Calculated properties

Ti3VO8 (No. 65), neutral hydrogen interstitial (H_i), supercell size: 24 atoms
functional: hybrid DFT (HSE06)
cell spin magnetic moment: 3 Bohr magnetons
largest local magnetic moment (spin contribution): 1.350 Bohr magnetons

ScTiN2 (No. 59), (010) slab, 4.4 Å thick film
functional: MACE-MPA-0 (machine-learned potential)
specific surface energy: 1.38 J/m2

maldonite (Au2Bi), neutral antisite bismuth on the gold sublattice (Bi_Au), supercell size: 24 atoms
functional: DFT (PBE)
remark: doubtful
electronic DOS in a window of about ±0.4 eV centered on the Fermi energy: 0.368 states/eV per atom

SnGeO4 (No. 31), neutral oxygen vacancy (V_O) (next to 3 Sn), supercell size: 24 atoms, reference: pure elements
functional: MACE-MPA-0+D3(BJ) (machine-learned potential)
E_form: 4.37 eV

HfZrTi2Si8 (No. 8)
functional: DFT (PBE)
a-axis lattice constant: 7.236 Å
lattice constant b: 7.245 Å
lattice parameter c: 7.314 Å

NbMo2 (P-3m1), (10-10) surface, 11.6 Å film
functional: DFT (PBEsol)
work function: 4.06 eV

SnSiC2 (No. 156)
functional: HSE06@PBE
theoretical largest energy gap near the Fermi level: 2.079 eV
theoretical gap between the highest occupied and lowest unoccupied levels: 2.079 eV

Al3GaO6 (No. 146), tin substitutional on aluminum (Sn_Al) (site 2 of 3), 8.33% Sn doping
functional: DFT (r2SCAN)
cell spin magnetic moment: 1 Bohr magnetons
largest local magnetic moment (spin contribution): 0.347 Bohr magnetons